DFT results

Calculations on C6H6N2O4S [Cc, no. 9] ([001], [010] shear strain component = +1.5%) with HSE06+D3 yield a nearest-neighbor distance averaged over all atoms of 1.179 angstrom, a smallest first-neighbour distance of oxygen of 1.222 angstrom and a maximum first-shell bond length around oxygen of 1.424 angstrom.
Calculations on Fe5CoPt4 [Cmmm] (on the lattice of Fe5CoNi4) with DFT (PBEsol) yield a nearest-neighbor distance averaged over all atoms of 2.429 angstrom and a mean distance between the platinum site and the 12 closest atoms of 2.494 angstrom.
With r2SCAN meta-GGA, we obtain for Al2SiO5 [Pnnm] (+1.8% shear strain between [100] and [001]) a nearest-neighbor distance averaged over all atoms of 1.700 angstrom, a smallest first-neighbour distance of silicon of 1.620 angstrom and a maximum first-shell bond length around silicon of 1.644 angstrom.
With r2SCAN meta-GGA, we obtain for KCaNb2O6 [Cmmm, no. 65] ([010], [001] shear strain component = +1.5%) a nearest-neighbor distance averaged over all atoms of 2.130 angstrom, a smallest first-neighbour distance of calcium of 2.603 angstrom and a maximum first-shell bond length around calcium of 2.977 angstrom.
With r²SCAN+D3(BJ), we obtain for Ti3SeTe5 [P3m1, no. 156] ([1-100], [11-20] shear strain component = +1.5%) a nearest-neighbor distance averaged over all atoms of 2.707 angstrom, a smallest first-neighbour distance of selenium of 2.545 angstrom and a maximum first-shell bond length around selenium of 2.557 angstrom.
Calculations on MgSn2S2Se [I4mm, no. 107] (using the MgPb2S2Se cell parameters) with r2SCAN meta-GGA yield a nearest-neighbor distance averaged over all atoms of 2.577 angstrom and a mean distance between the tin site and the 6 closest atoms of 3.004 angstrom.
With HSE06 hybrid DFT, we obtain for wurtz-kesterite Cu2ZnSiS4 (under biaxial strain of -4.5% in the (001) plane, other dimensions fixed) a nearest-neighbor distance averaged over all atoms of 2.151 angstrom, a smallest first-neighbour distance of sulfur of 2.093 angstrom and a maximum first-shell bond length around sulfur of 2.297 angstrom.
Calculations on ordered Ba0.5Ca0.5Rh2In [P2/m, no. 10] (under biaxial strain of +3.6% in the (001) plane, other dimensions fixed) with r2SCAN meta-GGA yield a nearest-neighbor distance averaged over all atoms of 2.740 angstrom, a smallest first-neighbour distance of indium of 2.711 angstrom and a maximum first-shell bond length around indium of 2.756 angstrom.